| Compound | Symmetry | Functional | Remark | ΔE_mix vs. P21 SnSiO4 and P21 ZrSiO4 [meV/atom] |
|---|---|---|---|---|
| ZrSnSi2O8 | P1 | PBE | doubtful: the cell and its end members may not have kept one structure | 22.76 |